* aqueous [WO2F2(OH)2]³⁻, octahedral, doublet: B3LYP-D4/C-PCM with no outer waters length of the O–H bond to the most positive H atom 0.968 Å, ZPE 87.4 kJ mol⁻¹, tungsten coordination number (CN) 6
* aqueous [Bi(H3SiO4)(OH)(H2O)5]⁺, distorted pentagonal bipyramidal, singlet, ligand bound by 1 O, protonated at O ×3; ligand, in any protonation state: silicate: B3LYP-D4/C-PCM with no outer waters length of the O–H bond to the most positive H atom 0.972 Å, ZPE 469.9 kJ mol⁻¹, bismuth coordination number (CN) 7
* aqueous [Ba(C5H7O2)(H2O)7]⁺ ion, distorted capped square antiprismatic, singlet, ligand bound by 2 carbonyl O; ligand, in any protonation state: acetylacetonate: B3LYP-D4/C-PCM with no outer waters length of the O–H bond to the most positive H atom 0.970 Å, ZPE 718.2 kJ mol⁻¹, barium coordination number (CN) 9
* aqueous [Hg(C3H3O4)(H2O)4]⁺ ion, distorted trigonal bipyramidal, singlet, ligand bound by 1 carboxyl O, protonated at carboxyl O; ligand, in any protonation state: malonate: B3LYP-D4/C-PCM with no outer waters length of the O–H bond to the most positive H atom 0.973 Å, ZPE 426.1 kJ mol⁻¹, mercury coordination number (CN) 5